At the r²SCAN level, Nb$_2$Mo$_2$AlC$_3$ (niobium molybdenum aluminum carbide) (P6$_3$/mmc) shows a formation energy from the elements of -0.42 eV per atom.